DFT results

Task: estimate the r2SCAN result for the Nb–Ti antisite pair in titanium niobate (Cm) (charge: 0) (remark: Another defect let the crystal relax to a form that is 3 meV per atom lower, so the crystal is unstable at 0 K, and these numbers are for the undistorted form).
Answer: energy cost of swapping two nearby atoms -0.80 eV

Q: What does r2SCAN give for S and Zn on each other's sites in 54R-ZnS (R3m) (charge: 0)?
A: The energy cost of swapping two nearby atoms is 7.08 eV.

Task: estimate the r2SCAN result for the Co–Pd antisite pair in CoPdP (P4/nmm) (charge: 0).
Answer: energy cost of swapping two nearby atoms 1.75 eV

Q: What does r2SCAN give for the In–Sc antisite pair in ScPt₂In (Fm3̄m) (charge: 0)?
A: The energy cost of swapping two nearby atoms is 0.67 eV.

Q: What does r2SCAN give for the Bi–Mg antisite pair in half-Heusler MgNiBi (charge: 0)?
A: The energy cost of swapping two nearby atoms is 1.85 eV.

Q: What does r2SCAN give for the Ga–In antisite pair in CuAu-type InGaP₂ (charge: 0)?
A: The energy cost of swapping two nearby atoms is -0.11 eV.

Q: What does r2SCAN+U give for the La–Mo antisite pair in La₇Mo₇O₃₀ (R3̄) (charge: 0)?
A: The energy cost of swapping two nearby atoms is 3.46 eV.

Task: estimate the r2SCAN result for the Ni–Sb antisite pair in Zr₅NiSb₃ (P6₃/mcm) (charge: 0).
Answer: energy cost of swapping two nearby atoms 1.64 eV